DFT results

| Compound | Method | Remark | Energy change of the surface reaction, each species adsorbed on its own [eV] |
|---|---|---|---|
| surface decomposition of Ru(CH2)* to Ru* + CH2* over Ru(0001) | RPBE//rev-vdW-DF2 | this method puts whole depositions too far uphill | -0.07 |
| the reaction cyclo[C(CH2CH3)(O)CHCHCHCH]* → (EtCp)* + O* on Mo(110) | rev-vdW-DF2 | not checked against measurements | -1.56 |